Sc$_5$Co$_2$RhIn$_2$ (space group P4/mbm) by DFT (r2SCAN) -> largest spin moment within a sphere 0.74 μB, mean spin splitting in the top 1 eV of filled states 0.039 eV, mean spin splitting in the bottom 1 eV of empty states 0.023 eV, best other order less best altermagnet 0.1 meV per magnetic atom